* Ni$_3$Zn$_2$Ge (P$\bar{3}$m1): r2SCAN shear modulus G 43.2 GPa, Young modulus 120 GPa, negative ratio of transverse to axial strain 0.38, ρ$_{calc}$ 8.95 g/cm³, bulk modulus B 173 GPa, universal anisotropy index A^U 11